Calculated properties

We ran DFT (r2SCAN) on a randomly substituted solid solution of Nb₂Al₀.₇₅In₀.₂₅C [P6₃/mmc, No. 194] and found that its atomic volume is 14.9 Å³/atom.
When the vacancy–fluorine complex (V_Si–F_O) in sinoite (N₂OSi₂) is calculated with hybrid DFT (HSE06) (remark: the host may rearrange around F_O–v_Si(+1); the host may rearrange around F_O–v_Si(0)), the ε(1+/0) − E_v is 2.48 eV and the E_c − ε(1+/0) is 4.12 eV.
When a chlorine interstitial (Clᵢ) in CdCl₃Rb [Pnma, No. 62] is calculated with hybrid DFT (HSE06), the ε(1+/0) − E_v is 2.01 eV, the E_c − ε(1+/0) is 3.11 eV, the ε(0/1-) − E_v is 2.05 eV and the E_c − ε(0/1-) is 3.07 eV.
When the (0001) facet of S₃SeW₂ [P-6m2, No. 187] (terminated by S over W, S, S, W, S and Se, from the bulk band edges) is calculated with r²SCAN+rVV10, the ionisation energy is 5.25 eV.
We ran hybrid DFT (HSE06) on the (10-3) surface of K2NdP2S7 [P21/c] (ending in KS (out of K4S8) over half a plane of S, PS, Nd, P, half a plane of S, K3S7 (out of K4S8) and 2 S, from the bulk band edges) (remark: 4f levels left out) and found that its electron affinity (EA) is 2.62 eV.
When a magnesium interstitial (Mgᵢ) in perovskite F₃KMg is calculated with r²SCAN with HSE06 band edges (remark: further charges may be stable), the 300 K emission peak width (FWHM) for capture of a VBM hole by the +1 charge state is 0.78 eV.
We ran hybrid DFT (HSE06) on the (331) facet of antifluorite K₂Te (terminated by K over Te, from the bulk band edges) and found that its ionisation energy is 4.51 eV.
We ran hybrid DFT (HSE06) on substitutional fluorine on the oxygen site (F_O) in α-O₈P₂Sr₃ (Wyckoff 6c, x = 0, y = 0, z = 0.33) (remark: further charges may be stable) and found that its ε(1+/1-) − E_v is 4.99 eV and its E_c − ε(1+/1-) is 2.45 eV.
When the (011) surface of YCo3P2 [Pmmn] (ending in CoP over Co) is calculated with DFT (r2SCAN), the atom-projected moment m of the Co atoms closest to the surface is 1.44 μB.
We ran DFT (r2SCAN) on the (100) facet of Ga₂MnS₄ [I-4, No. 82] (terminated by half a plane of S over half a plane of S and MnGa₂) and found that its atom-projected moment m of the Mn atoms closest to the surface is 4.10 μB.
When Br on Se's site in Ge4Se9 [Pca21] (site 4a at 0.15 0.34 0.48) is calculated with r²SCAN+rVV10 with HSE06 band edges, the no. of unpaired electrons for defect charge +1 is 0.00, the no. of unpaired electrons for defect charge 0 is 1 and the no. of unpaired electrons for defect charge -1 is 0.00.
When a random alloy of Sr0.095Ba0.905TiO3 [Pm-3m] is calculated with DFT (r2SCAN) (remark: The cell didn't keep the structure that is given, since the atoms of one kind of site moved 0.14 Å together, so its values are those of a distorted form), the formation enthalpy is -3.41 eV/atom.